Ca2Cu5Zn12 (R-3m)
functional: DFT-r2SCAN
⟨q_Bader⟩(Ca): 1.38 e
⟨q_Bader⟩(Cu): -0.25 e
⟨q_Bader⟩(Zn): -0.12 e

MgIr2Si (P4/mmm)
functional: DFT-r2SCAN
⟨q_Bader⟩(Mg): 1.62 e
⟨q_Bader⟩(Ir): -1.59 e
⟨q_Bader⟩(Si): 1.57 e

HfSiTe (P4/nmm)
functional: r2SCAN+rVV10
⟨q_Bader⟩(Hf): 1.63 e
⟨q_Bader⟩(Si): -0.69 e
⟨q_Bader⟩(Te): -0.94 e

Sc3NiAu2Zn3 (P-62m)
functional: DFT-r2SCAN
⟨q_Bader⟩(Sc): 1.63 e
⟨q_Bader⟩(Ni): -0.98 e
⟨q_Bader⟩(Au): -1.73 e
⟨q_Bader⟩(Zn): -0.15 e

V3Mn3Si2 (R32)
functional: DFT-r2SCAN
⟨q_Bader⟩(V): 0.77 e
⟨q_Bader⟩(Mn): -0.09 e
⟨q_Bader⟩(Si): -1.01 e

Ni12Al3Sb (P4/mmm)
functional: DFT-r2SCAN
⟨q_Bader⟩(Ni): -0.54 e
⟨q_Bader⟩(Al): 2.02 e
⟨q_Bader⟩(Sb): 0.37 e

CsRb2GaAs2 (Ibam)
functional: r2SCAN+rVV10
⟨q_Bader⟩(Cs): 0.65 e
⟨q_Bader⟩(Rb): 0.73 e
⟨q_Bader⟩(Ga): 0.57 e
⟨q_Bader⟩(As): -1.34 e

Mg6PtZn5 (P2/m)
functional: DFT-r2SCAN
⟨q_Bader⟩(Mg): 1.56 e
⟨q_Bader⟩(Pt): -2.78 e
⟨q_Bader⟩(Zn): -1.31 e

Hf5TiRu4 (P4/mmm)
functional: DFT-r2SCAN
⟨q_Bader⟩(Hf): 1.26 e
⟨q_Bader⟩(Ti): 0.26 e
⟨q_Bader⟩(Ru): -1.64 e

β-Dy2B4O9
functional: DFT-r2SCAN
⟨q_Bader⟩(Dy): 2.28 e
⟨q_Bader⟩(B): 2.43 e
⟨q_Bader⟩(O): -1.59 e

Ba2GaTeSe5 (Cmc21)
functional: r2SCAN+rVV10
⟨q_Bader⟩(Ba): 1.46 e
⟨q_Bader⟩(Ga): 1.01 e
⟨q_Bader⟩(Te): 0.66 e
⟨q_Bader⟩(Se): -0.92 e

Y5Zn4Al (P4/mmm)
functional: DFT-r2SCAN
⟨q_Bader⟩(Y): 1.46 e
⟨q_Bader⟩(Zn): -1.46 e
⟨q_Bader⟩(Al): -1.46 e

MnIr5Ga4 (P4/mmm)
functional: DFT-r2SCAN
⟨q_Bader⟩(Mn): 0.97 e
⟨q_Bader⟩(Ir): -0.90 e
⟨q_Bader⟩(Ga): 0.89 e

Cs2NiVS4 (C2/c)
functional: r2SCAN+rVV10
⟨q_Bader⟩(Cs): 0.83 e
⟨q_Bader⟩(Ni): 0.55 e
⟨q_Bader⟩(V): 1.54 e
⟨q_Bader⟩(S): -0.94 e

BaCa2In6O12 (P-6)
functional: DFT-r2SCAN
⟨q_Bader⟩(Ba): 1.56 e
⟨q_Bader⟩(Ca): 1.58 e
⟨q_Bader⟩(In): 1.91 e
⟨q_Bader⟩(O): -1.35 e

SrIn6Sn (Cmmm)
functional: DFT-r2SCAN
⟨q_Bader⟩(Sr): 1.27 e
⟨q_Bader⟩(In): -0.14 e
⟨q_Bader⟩(Sn): -0.40 e

stronalsite (Na2SrAl4Si4O16)
functional: DFT-r2SCAN
⟨q_Bader⟩(Na): 0.89 e
⟨q_Bader⟩(Sr): 1.71 e
⟨q_Bader⟩(Al): 2.58 e
⟨q_Bader⟩(Si): 3.33 e
⟨q_Bader⟩(O): -1.70 e

Y2Ru3RhSi4 (P-4m2)
functional: DFT-r2SCAN
⟨q_Bader⟩(Y): 1.80 e
⟨q_Bader⟩(Ru): -1.15 e
⟨q_Bader⟩(Rh): -1.17 e
⟨q_Bader⟩(Si): 0.25 e

Zr6InGa (Pm-3)
functional: DFT-r2SCAN
⟨q_Bader⟩(Zr): 0.54 e
⟨q_Bader⟩(In): -1.61 e
⟨q_Bader⟩(Ga): -1.62 e

RuCu2Al3 (P4/mmm)
functional: DFT-r2SCAN
⟨q_Bader⟩(Ru): -2.69 e
⟨q_Bader⟩(Cu): -1.22 e
⟨q_Bader⟩(Al): 1.71 e

BaAg10Ga2 (Fmmm)
functional: DFT-r2SCAN
⟨q_Bader⟩(Ba): 1.29 e
⟨q_Bader⟩(Ag): -0.15 e
⟨q_Bader⟩(Ga): 0.11 e

K3Pd3P2 (R-3m)
functional: DFT-r2SCAN
⟨q_Bader⟩(K): 0.76 e
⟨q_Bader⟩(Pd): -0.27 e
⟨q_Bader⟩(P): -0.74 e

Sr3PdAs2 (Pnma)
functional: r2SCAN+rVV10
⟨q_Bader⟩(Sr): 1.36 e
⟨q_Bader⟩(Pd): -0.78 e
⟨q_Bader⟩(As): -1.65 e

La5BiTe5 (C2/m)
functional: r2SCAN+rVV10
⟨q_Bader⟩(La): 1.61 e
⟨q_Bader⟩(Bi): -1.62 e
⟨q_Bader⟩(Te): -1.28 e

Y4AuSeS2 (P2/m)
functional: DFT-r2SCAN
⟨q_Bader⟩(Y): 1.76 e
⟨q_Bader⟩(Au): -2.11 e
⟨q_Bader⟩(Se): -1.59 e
⟨q_Bader⟩(S): -1.67 e

Sc5AgGa4 (P4/mmm)
functional: DFT-r2SCAN
⟨q_Bader⟩(Sc): 1.41 e
⟨q_Bader⟩(Ag): -1.42 e
⟨q_Bader⟩(Ga): -1.41 e

C20H22B2N2O14 (P-1)
functional: r2SCAN+rVV10
⟨q_Bader⟩(C): 0.38 e
⟨q_Bader⟩(H): 0.41 e
⟨q_Bader⟩(B): 2.32 e
⟨q_Bader⟩(O): -1.31 e
⟨q_Bader⟩(N): -1.38 e

tolovkite (IrSbS) (P213)
functional: DFT-r2SCAN
⟨q_Bader⟩(Ir): -0.24 e
⟨q_Bader⟩(Sb): 0.87 e
⟨q_Bader⟩(S): -0.63 e

TiSn(PO4)2 (P21/m)
functional: DFT-r2SCAN
⟨q_Bader⟩(Ti): 2.39 e
⟨q_Bader⟩(Sn): 1.57 e
⟨q_Bader⟩(P): 3.87 e
⟨q_Bader⟩(O): -1.46 e

α-CuNb2O6
functional: DFT-r2SCAN
⟨q_Bader⟩(Cu): 1.32 e
⟨q_Bader⟩(Nb): 2.84 e
⟨q_Bader⟩(O): -1.17 e

La2ICl5 (Pm)
functional: r2SCAN+rVV10
⟨q_Bader⟩(La): 2.09 e
⟨q_Bader⟩(I): -0.57 e
⟨q_Bader⟩(Cl): -0.72 e

ZrTi2Co2 (Cmc21)
functional: DFT-r2SCAN
⟨q_Bader⟩(Zr): 1.42 e
⟨q_Bader⟩(Ti): 1.14 e
⟨q_Bader⟩(Co): -1.85 e